Computed values

Calculations on Ge4Pt3Si (#6) with r²SCAN yield an atomic volume of 17.8 A^3/atom.